Computed values

HSE06 run on O_i near the SiO2/Si0.75Ge0.25(001) interface, Si0.75Ge0.25 coherently strained to Si, 1.9 Å from interface 1 on the a-SiO2 side, q = +1: 1 Ge + 2 Si neighbours, q = -2: 2 Si neighbours (remark: one site in one model; shallow levels aren't counted) finished: lowest-energy charge state over the entire Si0.75Ge0.25 bandgap = 0.00 e